Computed values

According to G0W0 from HSE06 with spin-orbit coupling, GaGe2Sb in I-42d (start: HSE06) has a classification margin from one-shot GW of 0.32 eV and a signed inversion gap at the G0W0 level (negative when bands are inverted) of 0.32 eV.